Simulation summary

compound & space group & system & method & result \\
\hline
MnCoSb & Fm-3m & Ga substituting for Sb (site 1 of 2), 1 in 8 & HSE12s & N(E) within ~0.4 eV of E_F 0.390 states/eV per atom; spin polarization near E_F -35.52 %; total magnetic moment per cell 48.4 Bohr magnetons; maximum local spin moment 4.605 Bohr magnetons \\
Y4FeZn3 & P4/mmm & neutral Zn-on-Fe antisite, 32-atom cell & DFT-PBEsol & N(E) within ~0.4 eV of E_F 0.985 states/eV per atom; spin polarization near E_F -21.27 %; maximum local spin moment 1.302 Bohr magnetons \\
tetragonal Rh2Sn2Sr & P4/nmm & - & DFT-HSE06 & N(E) within ~0.4 eV of E_F 0.444 states/eV per atom \\
tetragonal Al4CuTi5 & P4/mmm & neutral Al monovacancy (VAl) (site 1 of 2), cell size N_atoms = 40 & DFT-PBEsol & N(E) within ~0.4 eV of E_F 0.929 states/eV per atom \\
BaSrPdAg & F-43m & - & DFT-HSE06 & N(E) within ~0.4 eV of E_F 0.471 states/eV per atom \\
Ba2GaAl4Si3 & P-4m2 & neutral Ba-on-Ga antisite, 40-atom cell & TASK & N(E) within ~0.4 eV of E_F 0.367 states/eV per atom \\
MgRh2Si & Cmcm & - & HISS & N(E) within ~0.4 eV of E_F 0.330 states/eV per atom \\
hexagonal Co3Si & P6_3/mmc & Pb replacing Co (PbCo), 1/18 substitution & HISS & N(E) within ~0.4 eV of E_F 0.332 states/eV per atom \\
CoCu5 & Pm & - & DFT (LDA) & N(E) within ~0.4 eV of E_F 0.675 states/eV per atom; spin polarization near E_F -43.23 %; maximum local spin moment 1.300 Bohr magnetons \\
Mo3SnS6Se2 & P3m1 & P substituting for S (site 2 of 6), 1 in 18 & DFT (LDA) & N(E) within ~0.4 eV of E_F 0.141 states/eV per atom \\
orthorhombic Al4AuPdY2 & Amm2 & - & HISS & N(E) within ~0.4 eV of E_F 0.199 states/eV per atom \\
tetragonal BaNb7O9 & P4/mmm & Bi replacing Nb (BiNb) (site 3 of 3), 1/14 substitution & DFT-PBEsol & N(E) within ~0.4 eV of E_F 0.292 states/eV per atom \\